GW (G0W0 from PBE) predicts that Sn3S2Se4 in R3 has a calculated band gap of 1.08 eV.
DFT (PBE) predicts that ZrMoN2 in R-3m has a density of states within about 0.2 eV of the Fermi level of 0.532 states/eV per atom and a mean Fermi velocity of 4.894 10⁵ m/s.
DFT (PBEsol) gives beta-Sc a density of 3.127 g/cm³, a mean distance to the nearest neighbour of 3.142 Å, a lattice constant a of 3.628 Å and a mean distance from the Sc site to its 8 nearest neighbours of 3.142 Å. Experiment gives it a = 3.752 Å (β, bcc, 1623 K). Experiment gives Sc (hexagonal, P63/mmc) a density of 2992 kg/m³.
GW (G0W0 from PBEsol) gives In₂PBr in R3m a calculated band gap of 1.64 eV.